Calculations on cubic HfO2 with r2SCAN yield an electronic dielectric constant of 4.91, a min ω_opt(Γ) of 238 1/cm, a wavenumber of the highest vibrational mode at the Brillouin zone center with TO–LO splitting of 634 1/cm, a mean wavenumber of the polar vibrational modes of 238 1/cm and a minimum eigenvalue of the static dielectric tensor of 34.8. Measurements on HfO2 (phase not stated) find an electronic permittivity of 4 (refractive index squared).